- CaZnOS [P6_3mc, #186]: r²SCANh volume 17.2 Å³ per atom
- B2 IrAl: r²SCANh volume 13.3 Å³ per atom